Hf4ZrS8Te2 [C2/m, monoclinic], freestanding sheet, layer count 1 by HSE06+D3 -> computed band gap 0.66 eV
MgTiIrAl [F-43m, cubic], (110) facet, thickness t = 13.1 Å by r²SCAN+SOC -> computed band gap 0.00 eV
NbPt6Ni2 [C2/m, monoclinic], (100) facet, thickness t = 11.0 Å by HSE12s -> computed band gap 0.00 eV
Co2ZrSi2 [I4/mmm, tetragonal] by HSE06 -> computed band gap 0.00 eV